At the HSE level, Zn on Ga's site in wurtzite GaN in P63mc (charge 0, spin 1/2, about Cs symmetry, nucleus: Ga with 4 N at 1.92 to 1.96 Å, 3.28 Å from the atom with the most spin) shows a ⁶⁹Ga quadrupole coupling constant of -7.44 MHz, an EFG asymmetry parameter η of 0.00, an atomic spin population (Voronoi partitioning) of -0.001 electrons, an integrated s spin density inside the atomic PAW sphere of -0.001 electrons, an atomic p spin population ρp (PAW sphere) of 0.001 electrons and a d-orbital spin population in the atom's PAW sphere of 0.001 electrons.

According to DD-PBE0 on HSE06 geometries, Zn_Ga in monoclinic Ga2O3 (charge 0, spin 1/2, on the Ga site with 4 O at a mean 1.84 Å, about Cs symmetry, nucleus: Ga with 6 O at 1.93 to 2.14 Å, 4.7 Å from the atom with the most spin, mean of 2 alike) has a ⁶⁹Ga quadrupole coupling constant of 13.0 MHz and an atomic spin population (Voronoi partitioning) of 0.000 electrons.

According to HSE, a nearest-neighbor O_i–Al_Zn pair in monoclinic InGaZnO4 in No. 10 (Ga and Zn ordered in rows, charge 0, spin 1/2, about C1 symmetry, nucleus: Ga with 5 O at 1.82 to 2.18 Å, 1.82 Å from the atom with the most spin) (remark: this charge is never the stable one) has a ⁶⁹Ga quadrupole coupling constant of -38.2 MHz, an EFG asymmetry parameter η of 0.43, an atomic spin population (Voronoi partitioning) of -0.006 electrons, an integrated s spin density inside the atomic PAW sphere of -0.004 electrons, an atomic p spin population ρp (PAW sphere) of -0.006 electrons and a d-orbital spin population in the atom's PAW sphere of 0.002 electrons.